1. Na2H6SeSO10 [P1], Hg substituting for Na (site 1 of 2), 1 in 4: r2SCAN net spin magnetisation per cell 1 Bohr magnetons, maximum local spin moment 0.265 Bohr magnetons
2. monoclinic Mg2GeSiN4 [Pc, monoclinic], O on the N site (site 3 of 4), 1 out of 16: PW91 net spin magnetisation per cell 1 Bohr magnetons, maximum local spin moment 0.375 Bohr magnetons